Simulation summary

r²SCAN on HSE06 geometries run on zinc-blende SiGe, interstitial fluorine atom, an ordered alloy, charge 0, spin 1/2, about Cs symmetry, nucleus: Ge with 4 Si at 2.38 to 2.41 Å, 3.26 Å from the atom with the most spin (remark: this charge is never the stable one; the isotropic part lacks core polarization) finished: isotropic component of the germanium-73 hyperfine tensor = -16.3 MHz, ⁷³Ge axial hyperfine parameter b (defined by A∥ = a + 2b) = 0.39 MHz